Computed values

When a free-standing 2D crystal of NbSe5 [Cmcm, no. 63] (3 monolayers) is calculated with HSE06+D3(BJ), the density of states within about 0.2 eV of the Fermi level is 0.229 states/eV per atom.
We ran DFT-r2SCAN on a neutral Ag vacancy in Cs4Ag2PBi [Amm2] (32-atom cell) and found that its largest shift of a host atom is 0.193 Å.
When a neutral N vacancy in Ca2InBiN [P4/mmm] (30-atom cell) is calculated with DFT-PBEsol, the density of states within about 0.4 eV of the Fermi level is 0.201 states/eV per atom.
We ran DFT-HSE06 on Cd8S6SeTe [R3m, no. 160] and found that its lattice constant a is 4.240 Å and its lattice constant c is 83.31 Å.
When LaTa2Fe3 [P4/mmm, no. 123] is calculated with PBEsol+DMFT, the largest lasting moment of a d shell in the paramagnet is 0.391 μB, the largest instantaneous moment of a d shell is 1.757 μB and the mass enhancement of the quasiparticles is 1.466.
We ran DFT-r2SCAN on substitutional Pb on the Al site (next to 3 As and 1 P) in Ga5Al3P6As2 [Cm, no. 8] (1/6 substitution) and found that its substitution energy is 2.57 eV.
When a neutral O-site vacancy (site 1 of 3) in BaO6Br2 [C2/c, no. 15] (relative to the pure elements, supercell of 36 atoms) is calculated with DFT-PBEsol, the formation energy is 0.84 eV.
When a neutral Cu-site vacancy (site 1 of 3) in TiCu3O4 [P2/m, no. 10] (cell size N_atoms = 32) is calculated with r²SCANh, the net spin moment of the cell is 3 μB and the largest spin moment on one atom is 0.706 μB.
When BaSnS3 [Pm-3m] is calculated with AM05, the volume is 25.9 Å³ per atom.
When substitutional Se on the Sb site in Sr3BSbO3 [P6_3/mmc, no. 194] (1/6 substitution) is calculated with BEEF-vdW (remark: doubtful: it includes the strain energy of another functional's geometry), the substitution energy is -0.11 eV.
When Se substituting for Ga in orthorhombic LaGaO3 [Pnma] (1 in 8) is calculated with DFT-r2SCAN, the net spin moment of the cell is 1 μB and the largest spin moment on one atom is 0.318 μB.
We ran MACE-MPA-0 (machine-learned potential) on substitutional Co on the Pd site in Y3Pd2Zn [P4/mmm, no. 123] (1/8 substitution) and found that its substitution energy is 1.53 eV.
We ran r²SCAN+SOC on HfAuIn(001) [Cmcm, no. 63] (5.1 Å thin film) and found that its density of states within about 0.2 eV of the Fermi level is 0.763 states/eV per atom.
We ran GLLB-SC on BeZnCd4Te6 [Cm, no. 8] and found that its calculated band gap is 1.89 eV.
We ran SevenNet-0 (machine-learned potential) on Mg4SnSeS2Te2 [Pm, no. 6] and found that its formation energy is -0.93 eV per atom.
We ran DFT-HSE06 on the (100) surface of Cd3Zn3S4Se2 [C2] (6.0 Å film) and found that its calculated band gap is 2.95 eV.
When HfZrMnSi2 [C2/m, no. 12] is calculated with DFT-r2SCAN, the elastic Debye temperature is 462.7 K.
We ran DFT-PBEsol on Si3C(11-20) [P-6m2, no. 187] (6.8 Å thin film) and found that its surface energy is 0.51 J/m².
When substitutional S on the O site (site 3 of 3) in Sr3MoO6 [P2_1/c, no. 14] (1/24 substitution) is calculated with DFT-HSE06, the lattice constant a is 5.820 Å, the lattice constant b is 6.169 Å, the lattice constant c is 10.22 Å, the mean distance from the doped site to its nearest neighbour is 2.524 Å and the change in volume per atom is 2.494 %.
We ran DFT-HSE06 on substitutional Li on the Fe site in rhombohedral BiFeO3 [R3c, no. 161] (1/8 substitution) (remark: doubtful: it includes the strain energy of another functional's geometry) and found that its substitution energy is 3.32 eV.
When Y2IrNiAl(100) [Imm2, no. 44] (4.1 Å thin film) is calculated with DFT-PBEsol, the work function is 3.34 eV.
When the (100) surface of Sr2IrNiO6 [I4/m] (10.9 Å film) is calculated with r²SCAN+rVV10, the magnetic moment is 0.31 μB per atom.
We ran r²SCAN+D3(BJ) on Ti2NbSi6(001) [C222, no. 21] (19.7 Å thin film) and found that its surface energy is 2.47 J/m².
When a neutral Sc-on-La antisite defect (site 2 of 2) in La3Y12Sc [P4/mmm, no. 123] (cell size N_atoms = 32) is calculated with HSEsol, the density of states within about 0.4 eV of the Fermi level is 1.392 states/eV per atom.
When substitutional Zn on the In site in InGaAl2O6 [R3m, no. 160] (1/4 substitution) is calculated with DFT-r2SCAN, the net spin moment of the cell is 1 μB and the largest spin moment on one atom is 0.126 μB.
We ran DFT-HSE06 on Cd3S2Se(010) [Cc, no. 9] (10.9 Å thin film) and found that its ionization energy is 6.42 eV.
We ran PET-OMAD-S (machine-learned potential) on Ti2Al3 [I4/mmm, no. 139] and found that its volume is 16.2 Å³ per atom.
We ran PET-MAD-S 1.6 (machine-learned potential) on NbWSnS6 [Cm] (remark: doubtful: it includes the strain energy of another functional's geometry) and found that its formation energy is -0.71 eV per atom.
When Mn3Sn(0001) [P6_3/mmc, no. 194] (4.2 Å thin film) is calculated with DFT-r2SCAN (remark: doubtful), the work function is 4.27 eV.
We ran DFT-r2SCAN on substitutional Te on the Mo site in cubic BaMoO3 (doped with 25% tellurium) (remark: doubtful: the cell's symmetry or starting geometry may have kept it from a lower structure) and found that its density of states within about 0.4 eV of the Fermi level is 0.359 states/eV per atom.
We ran PET-OMat-S (machine-learned potential) on ZrTiSiGe(010) [Pm, no. 6] (12.9 Å thin film) and found that its surface energy is 1.56 J/m².
We ran DFT-r2SCAN on substitutional Al on the Ga site (site 2 of 6) in Ga6As5Sb [Pm, no. 6] (1/24 substitution) and found that its substitution energy is -0.33 eV.